Simulation summary

1. substrate-free ZrO2 film with a thickness of 8 cation layers, cut parallel to the (001) plane of the polar Pca21 crystal, polar axis c, with 1 × (OH⁻ added on the positive face and H⁺ added on the negative face) per 27 Å² cell: r²SCAN+rVV10 (remark: not checked against measurements) mean cation q_Bader (cation layer 7 from the +P face) 2.68 e, mean cation q_Bader (cation layer 8 from the +P face) 2.63 e
2. a free-standing (101) film of 8 cation layers cut from polar orthorhombic (Pca21) Hf0.5Zr0.5O2, polar axis c, Hf and Zr in alternate planes, at +3% biaxial strain, bare: r²SCAN+rVV10 (remark: not checked against measurements; it may have no barrier to the lower form; only metastable) mean cation q_Bader (cation layer 7 from the +P face) 2.64 e, mean cation q_Bader (cation layer 8 from the +P face) 2.58 e